Simulation summary

atomic N adsorbed on Mo(110) precovered with 1.1 PhMe per nm², A = 1.75 nm² | rev-vdW-DF2 | shortest bond from adsorbate N to surface Mo 1.96 Å